DFT results

Compound & System & Method & Remark & Result \\
\hline
elementary step AlH(CH$_{3}$)$_{2}$F* + * → AlH(CH$_{3}$)F* + CH$_{3}$* on Al-terminated Al$_{3}$Ta(110) & - & RPBE//rev-vdW-DF2 & this method puts whole depositions too far uphill & reaction energy (each species adsorbed separately) -0.03 eV \\
reaction Ru(EtCp)* → Ru* + (EtCp)* on Ru(0001) & - & rev-vdW-DF2 & this method puts whole depositions too far uphill & reaction energy (each species adsorbed separately) -0.01 eV \\
Al(N(CH$_{3}$)$_{2}$)3Cl* → Al(N(CH$_{3}$)$_{2}$)3* + Cl* on the Al/Ni-terminated NiAl(110) surface & - & RPBE//rev-vdW-DF2 & this method puts whole depositions too far uphill & reaction energy (each species adsorbed separately) -0.32 eV \\
Cu native-oxide surrogate, Cu$_{2}$O(100) with 5.6 bridging OH per square nanometer & reaction Hacac → acac* + H* (by O-H scission; Hacac = acetylacetone (enol)), 1.43 nm² surface unit cell & HSE06-D3(BJ)//r2SCAN+rVV10 & not checked against measurements & reaction energy (from the separated reactants to the adsorbed products, with the surface annealed) -0.91 eV \\
a-Al$_{2}$O$_{3}$ with an OH site density of 7.2 sites/nm² & reaction OH* + iPrOH → OiPr* + H2O (iPrOH = isopropanol), 1.11 nm² surface unit cell & optB88-vdW//r2SCAN+rVV10 & not checked against measurements; one patch of a glass that a learned potential made; the slab has a lower form & reaction energy (from the separated reactants to the adsorbed products) -0.79 eV; reaction energy (from the separated reactants to the separated products) -0.18 eV; desorption energy of the gaseous product 0.61 eV \\
cleavage of chlorine from surface-bound Al(C$_{2}$H$_{5}$)$_{3}$Cl, with Al(C$_{2}$H$_{5}$)$_{3}$ and Cl both staying adsorbed, on θ-CuAl$_{2}$(001) terminated by aluminum & - & rev-vdW-DF2 & this method puts whole depositions too far uphill & reaction energy (each species adsorbed separately) -0.07 eV \\
reaction Mo(N(CH3)2)4* + H* → Mo(N(CH3)2)3* + HN(CH3)2* on Mo(111) & - & rev-vdW-DF2 & this method puts whole depositions too far uphill & reaction energy (each species adsorbed separately) -2.50 eV \\
Br atom transfer from adsorbed SiBr$_{3}$CH$_{3}$ to the Si-terminated (112) surface of tetragonal WSi$_{2}$, leaving SiBr$_{2}$CH$_{3}$* & - & optB88-vdW//rev-vdW-DF2 & not checked against measurements & reaction energy (each species adsorbed separately) -1.50 eV \\
reaction Al(CH3CH(CH2)CH3)2(Me-amd)* → Al(CH3CH(CH2)CH3)(Me-amd)* + CH3CH(CH2)CH3* on Al-terminated RuAl(100) & Me-amd: N,N'-dimethylacetamidinate & rev-vdW-DF2 & this method puts whole depositions too far uphill & reaction energy (each species adsorbed separately) -0.27 eV \\
CH$_{3}$CCH$_{2}$* → CH$_{3}$CCH* + H* on Ni/Si-terminated NiSi(111) & - & rev-vdW-DF2 & not checked against measurements & reaction energy (each species adsorbed separately) 0.16 eV \\
SiCl(CH$_{3}$)$_{3}$(ads) → Si(CH$_{3}$)$_{3}$(ads) + Cl(ads) on the W(110) surface & - & optB88-vdW//rev-vdW-DF2 & not checked against measurements & reaction energy (each species adsorbed separately) -1.29 eV \\
Ge(100)-(2×1), with one Cl on each dimer atom & etch step (*Ge)2(*GeCl)GeCl + Cl(g) → (*Ge)2GeCl2 + *GeCl• (Cl• breaking the Ge-Ge dimer bond), 1.28 nm² cell & RPBE//r2SCAN+rVV10 & not checked against measurements; without the halogen atom's spin-orbit coupling & reaction energy (from the separated reactants to the product) -0.96 eV \\
decomposition of adsorbed Ir(C2H4)Cl2 to adsorbed IrCl2 and adsorbed C2H4 on the Ir(111) surface & - & RPBE//rev-vdW-DF2 & this method puts whole depositions too far uphill; a bond is so stretched that an adsorbate may be little more than its pieces & reaction energy (each species adsorbed separately) -0.23 eV \\
CH$_{3}$C(O)CHC(CH$_{2}$)O* → CH$_{2}$C(O)CHC(CH$_{2}$)O* + H* step on the Si-terminated PtSi(011) slab (axes b < a < c) & - & r2SCAN+rVV10//rev-vdW-DF2 & not checked against measurements & reaction energy (each species adsorbed separately) -0.47 eV \\
SiHOC(CH$_{3}$)(CHC(CH$_{3}$)(O))(a) fragmentation to acac(a) + SiH(a) on (011)-oriented IrSi with a terminating layer of Si (axes chosen so that b < a < c) & acac: acetylacetonate & optB88-vdW//rev-vdW-DF2 & not checked against measurements & reaction energy (each species adsorbed separately) 0.95 eV \\
reaction MoCp2* → Mo(Cp)* + (Cp)* on Si-terminated Mo3Si(110) & - & r2SCAN+rVV10//rev-vdW-DF2 & this method puts whole depositions too far uphill & reaction energy (each species adsorbed separately) -1.07 eV \\